Computed values

Task: estimate the transition-state theory on r2SCAN+rVV10 result for the reaction Mg-O + HF → Mg-F + H-O of one molecule with one Mg-O bond in amorphous phase of MgSiO3 (at one 3.05 Å bond picked as typical, with the attacked Mg bonded to 5 O, and the leaving O to 2 Si at angles of 77° and 149° to the bond) (remark: not checked against measurements; a learned potential made the glass; other bonds change too; the search is unsure in glasses with a metal; the attacked bond doesn't fully break; no tunnelling or back reaction).
Answer: common logarithm of the rate constant in s⁻¹ at T = 400 °C, given a molecule neighboring the bond 5.0 and common logarithm of the rate constant in s⁻¹ at T = 900 °C, given a molecule neighboring the bond 8.5

Q: What does rev-vdW-DF2 + harmonic transition-state theory give for diffusion of subsurface H toward the Al-terminated Al3Ti(110) surface (θ_H = 1.4 nm⁻², IS: lowest subsurface minimum at depth ≤ 2.15 Å, FS: lowest on-surface minimum, tunneling factor omitted) (remark: not checked against measurements)?
A: The log₁₀ rate constant (s⁻¹) at 200 °C is 10.1, the log₁₀ rate constant (s⁻¹) at 300 °C is 10.6 and the log₁₀ rate constant (s⁻¹) at 400 °C is 11.0.